Computed values

gas-phase reaction GaMe3(NH2Me) → GaMe3 + MeNH2 | a collision-limit estimate on ωB97M-V//PBE0-D3(BJ) (remark: not checked against measurements) | log10(k∞,max/s⁻¹) at 200 °C 9.6 | log10(k∞,max/s⁻¹) at 300 °C 11.0 | log10(k∞,max/s⁻¹) at 400 °C 12.0
gas-phase reaction HfF4(PH3) → HfF4 + PH3 | a collision-limit estimate on CCSD(T)//PBE0-D3(BJ) (remark: not checked against measurements) | log10(k∞,max/s⁻¹) at 200 °C 12.1 | log10(k∞,max/s⁻¹) at 300 °C 12.9
the gas-phase reaction SiH2(NEt2)2 → SiH2(NEt2) + NEt2 | a collision-limit estimate on PBE0-D3(BJ) (remark: not checked against measurements) | log10(k∞,max/s⁻¹) at 200 °C -19.3 | log10(k∞,max/s⁻¹) at 300 °C -12.3 | log10(k∞,max/s⁻¹) at 400 °C -7.4
gas-phase reaction SnH3(SiMe3) → SnH3 + SiMe3 | a collision-limit estimate on PBE0-D3(BJ) (remark: not checked against measurements) | log10(k∞,max/s⁻¹) at 200 °C -12.5 | log10(k∞,max/s⁻¹) at 300 °C -7.1 | log10(k∞,max/s⁻¹) at 400 °C -3.4
the gas-phase reaction [InCl2(NEt2)]2 → 2 InCl2(NEt2) | a collision-limit estimate on PBE0-D3(BJ) (remark: not checked against measurements) | log10(k∞,max/s⁻¹) at 200 °C -5.0 | log10(k∞,max/s⁻¹) at 300 °C -0.4 | log10(k∞,max/s⁻¹) at 400 °C 2.9
gas-phase reaction ZrBr(NMe2)3 → ZrBr(NMe2)2 + NMe2 | a collision-limit estimate on CCSD(T)//PBE0-D3(BJ) (remark: not checked against measurements) | log10(k∞,max/s⁻¹) at 200 °C -22.2 | log10(k∞,max/s⁻¹) at 300 °C -14.8 | log10(k∞,max/s⁻¹) at 400 °C -9.6
gas-phase reaction Si(NH2)2(NMe2)2 → Si(NH2)2(NMe2) + NMe2 | a collision-limit estimate on CCSD(T)//PBE0-D3(BJ) (remark: not checked against measurements) | log10(k∞,max/s⁻¹) at 200 °C -25.1 | log10(k∞,max/s⁻¹) at 300 °C -17.1 | log10(k∞,max/s⁻¹) at 400 °C -11.4
gas-phase reaction YCl3(NMe3) → YCl3 + NMe3 | a collision-limit estimate on PBE0-D3(BJ) (remark: not checked against measurements) | log10(k∞,max/s⁻¹) at 200 °C 0.3 | log10(k∞,max/s⁻¹) at 300 °C 3.5 | log10(k∞,max/s⁻¹) at 400 °C 5.7
gas-phase reaction [RuCp(CO)2]2 → 2 RuCp(CO)2 | a collision-limit estimate on PBE0-D3(BJ) (remark: not checked against measurements) | log10(k∞,max/s⁻¹) at 200 °C -2.4 | log10(k∞,max/s⁻¹) at 300 °C 1.6 | log10(k∞,max/s⁻¹) at 400 °C 4.4
gas-phase reaction Ir(MeCp)(C4H6) → Ir(C4H6) + MeCp, C4H6: butadiene | a collision-limit estimate on r2SCAN-D4//PBE0-D3(BJ) (remark: not checked against measurements) | log10(k∞,max/s⁻¹) at 200 °C -32.9 | log10(k∞,max/s⁻¹) at 300 °C -23.4 | log10(k∞,max/s⁻¹) at 400 °C -16.8
the gas-phase reaction InMeCl2 → InMeCl + Cl | a collision-limit estimate on r2SCAN-D4//PBE0-D3(BJ) (remark: not checked against measurements) | log10(k∞,max/s⁻¹) at 200 °C -24.5 | log10(k∞,max/s⁻¹) at 300 °C -17.2 | log10(k∞,max/s⁻¹) at 400 °C -12.0
gas-phase reaction MoF4 → MoF3 + F | a collision-limit estimate on r2SCAN-D4//PBE0-D3(BJ) (remark: not checked against measurements) | log10(k∞,max/s⁻¹) at 200 °C -33.5 | log10(k∞,max/s⁻¹) at 300 °C -24.7 | log10(k∞,max/s⁻¹) at 400 °C -18.5
gas-phase reaction Rh(hfac)(chd) → Rh(hfac) + chd, chd: 1,3-cyclohexadiene, hfac: hexafluoroacetylacetonato | a collision-limit estimate on ωB97M(2)//PBE0-D3(BJ) (remark: not checked against measurements; a ground state's spin is unsure) | log10(k∞,max/s⁻¹) at 200 °C -18.5 | log10(k∞,max/s⁻¹) at 300 °C -11.6 | log10(k∞,max/s⁻¹) at 400 °C -6.8
gas-phase reaction [Ba(NMe2)2]2 → 2 Ba(NMe2)2 | a collision-limit estimate on CCSD(T)//PBE0-D3(BJ) (remark: not checked against measurements) | log10(k∞,max/s⁻¹) at 200 °C -5.6 | log10(k∞,max/s⁻¹) at 300 °C -1.3 | log10(k∞,max/s⁻¹) at 400 °C 1.7
the gas-phase reaction SnCl3(NHEt) → SnCl3 + NHEt | a collision-limit estimate on r2SCAN-D4//PBE0-D3(BJ) (remark: not checked against measurements) | log10(k∞,max/s⁻¹) at 200 °C -7.6 | log10(k∞,max/s⁻¹) at 300 °C -2.8 | log10(k∞,max/s⁻¹) at 400 °C 0.5
gas-phase reaction [Mg(NMe2)2]2 → 2 Mg(NMe2)2 | a collision-limit estimate on CCSD(T)//PBE0-D3(BJ) (remark: not checked against measurements) | log10(k∞,max/s⁻¹) at 200 °C -9.4 | log10(k∞,max/s⁻¹) at 300 °C -4.4 | log10(k∞,max/s⁻¹) at 400 °C -0.9